Simulation summary

According to r²SCAN+U, monoclinic U2CrBa3O9 (Cm, no. 8) has a total magnetic moment per atom of 0.0 Bohr magnetons per atom.
According to r²SCAN+rVV10, rhombohedral Ac3CeK4S8 (R-3m, no. 166) has a total magnetic moment per atom of 0.1 Bohr magnetons per atom.
At the r²SCAN+U+rVV10 level, Sr2CrO3Br (P4/nmm) shows a total magnetic moment per atom of 0.0 Bohr magnetons per atom.
At the DFT-r2SCAN level, tetragonal Zn2Co4Mn2C (I4/mmm, no. 139) shows a total magnetic moment per atom of 1.2 Bohr magnetons per atom.
At the DFT-r2SCAN level, tetragonal Pd9CrV2 (P4/mmm, no. 123) shows a total magnetic moment per atom of 0.0 Bohr magnetons per atom.
At the r²SCAN+rVV10 level, RbBeTiSe3 (P21/m) shows a total magnetic moment per atom of 0.2 Bohr magnetons per atom.
According to r²SCAN+U, Rb2MnF5 (P4/mmm) has a total magnetic moment per atom of 0.0 Bohr magnetons per atom.
According to r²SCAN+rVV10, trigonal Gd2GeBr2 (P-3m1, no. 164) has a total magnetic moment per atom of 0.0 Bohr magnetons per atom.
According to DFT-r2SCAN, CrMnRhSi (F-43m) has a total magnetic moment per atom of 0.5 Bohr magnetons per atom.
According to DFT-r2SCAN, trigonal AlFe8Ta3 (P3m1, no. 156) has a total magnetic moment per atom of 1.3 Bohr magnetons per atom.
At the DFT-r2SCAN level, LaScMgZn (P4mm) shows a total magnetic moment per atom of 0.1 Bohr magnetons per atom.
According to DFT-r2SCAN, monoclinic Yb2Te4O11 (C2/c, no. 15) has a total magnetic moment per atom of 0.1 Bohr magnetons per atom.
According to DFT-r2SCAN, tetragonal GaCo4Sr2Si3 (P4mm, no. 99) has a total magnetic moment per atom of 0.0 Bohr magnetons per atom.
At the DFT-r2SCAN level, orthorhombic Al3Fe3Mn2 (Immm, no. 71) shows a total magnetic moment per atom of 0.0 Bohr magnetons per atom.
At the r²SCAN+U level, monoclinic VCrLaCaO6 (Pc, no. 7) shows a total magnetic moment per atom of 0.0 Bohr magnetons per atom.
According to DFT-r2SCAN, β-copper pyrophosphate has a total magnetic moment per atom of 0.0 Bohr magnetons per atom.
According to r²SCAN+U, triclinic NiSeO2 (P1, no. 1) has a total magnetic moment per atom of 0.0 Bohr magnetons per atom.
At the DFT-r2SCAN level, orthorhombic Sn2Fe2Sr (Pmmn, no. 59) shows a total magnetic moment per atom of 0.0 Bohr magnetons per atom.
According to r²SCAN+rVV10, monoclinic AgCeKTe3 (P21/m, no. 11) has a total magnetic moment per atom of 0.0 Bohr magnetons per atom.
According to DFT-r2SCAN, NiPd14In (Amm2) has a total magnetic moment per atom of 0.3 Bohr magnetons per atom.
According to r²SCAN+U+rVV10, rhombohedral RhCo2CsCl8 (R-3, no. 148) has a total magnetic moment per atom of 0.5 Bohr magnetons per atom.
At the r²SCAN+U level, Ba2YNi3O7 (Pmmm) shows a total magnetic moment per atom of 0.0 Bohr magnetons per atom.
According to DFT-r2SCAN, monoclinic TaEu2KO6 (C2/m, no. 12) has a total magnetic moment per atom of 1.2 Bohr magnetons per atom.
According to DFT-r2SCAN, cubic PuCdF6 (Fm-3m, no. 225) has a total magnetic moment per atom of 0.0 Bohr magnetons per atom.
According to DFT-r2SCAN, trigonal RhFe2 (P-3m1, no. 164) has a total magnetic moment per atom of 2.3 Bohr magnetons per atom.
At the r²SCAN+rVV10 level, hexagonal UCeH2Br4 (P-6m2, no. 187) shows a total magnetic moment per atom of 0.0 Bohr magnetons per atom.
According to r²SCAN+U, orthorhombic CrPO4 (chromium phosphate) (Pnma, no. 62) has a total magnetic moment per atom of 0.5 Bohr magnetons per atom.
According to DFT-r2SCAN, tetragonal CuNi2La5 (I4/mcm, no. 140) has a total magnetic moment per atom of 0.2 Bohr magnetons per atom.
At the r²SCAN+U level, Lu2Co2O7 (I41/a) shows a total magnetic moment per atom of 0.0 Bohr magnetons per atom.
At the DFT-r2SCAN level, orthorhombic AgFrF5 (Immm, no. 71) shows a total magnetic moment per atom of 0.0 Bohr magnetons per atom.
According to DFT-r2SCAN, rhombohedral Fe7Sc3B2 (R-3m, no. 166) has a total magnetic moment per atom of 1.1 Bohr magnetons per atom.
At the r²SCAN+U level, MnFe(PO4)2 (P21/m) shows a total magnetic moment per atom of 0.0 Bohr magnetons per atom.